DFT results

* CsAgMnF6 [Imma]: r2SCANh V/N 16.5 Å³/atom
* CaCu3Ge4O12 [Im-3]: DFT-PBE V/N 9.8 Å³/atom